Calculated properties

Crystal; Symmetry; Method; Remark; Calculated energy band gap [eV]
Li2AlBS4; I-4, No. 82; DFT-HSE06; -; 4.07
C5H4AgN2O6Re; P21/c; DFT-HSE06; -; 2.82
La7AsBr12; R-3; DFT-HSE06; -; 0.00
EuCuP2O7; P-1, No. 2; DFT-r2SCAN; -; 0.00
cesium rubidium potassium arsenide (Cs3Rb2KAs2); P3m1, No. 156; DFT-HSE06; -; 0.47
LiTcO2F4; P-421m, No. 113; r2SCAN+rVV10; -; 2.95
KCa7Si3O12F3; P31c; DFT-HSE06; -; 6.58
rubidium palladium molybdenum sulfide (Rb2PdMoS4); Fddd, No. 70; DFT-HSE06; -; 1.31
sodium titanium fluoride (Na3TiF7); Cm, No. 8; DFT-r2SCAN; -; 4.50
Ba2NiZn6; P-3m1; DFT-r2SCAN; -; 0.00
C26H20N2S6; P-1; r2SCAN+rVV10; -; 0.65
RhCuGe; P4/nmm; DFT-HSE06; -; 0.00
thallium samarium tungsten oxide (TlSmW2O8); C2/c, No. 15; DFT-HSE06; 4f levels left out; 4.42
Cs2LaUS4; P2/m; DFT-HSE06; -; 0.70
LaGaO2S; P4mm, No. 99; DFT-HSE06; -; 2.54
K3LiMn2Br9; P-3m1; DFT-HSE06; -; 0.00
thallium cerium scandium sulfide (Tl4Ce3ScS8); R-3m, No. 166; DFT-HSE06; -; 2.04
Co-Rh-Ir compound CoRh5Ir2; I4/mmm, No. 139; DFT-HSE06; -; 0.00
Ni-Ru-Ir compound Ni2Ru2Ir; P21/m, No. 11; DFT-r2SCAN; -; 0.00
C7H9N2O4P; P-1, No. 2; DFT-HSE06; -; 4.63
barium hafnium selenide (BaHf4Se8); R-3m, No. 166; DFT-HSE06; -; 0.00
HfZrSbP; P63mc; DFT-r2SCAN; -; 0.00
La2PdN2; I4/mmm; DFT-HSE06; -; 0.65
Cu3B2P2O9(HPO4)(OH)2; Cc, No. 9; r2SCAN+U; -; 2.00